Calculated properties

According to PBEsol, TaWInC (P-6m2) has a frequency of the lowest Γ-point optical mode (negative values denote imaginary frequencies) of 51.90 cm-1, a phonon resistivity ρph perpendicular to c at T = 300 K of 21.29 micro-ohm cm, a phonon contribution to the c-axis resistivity at 300 K of 100.4 micro-ohm cm, a dimensionless electron–phonon coupling λel-ph of 0.552 and an electronic mean free path at T = 300 K of 4.611 nm.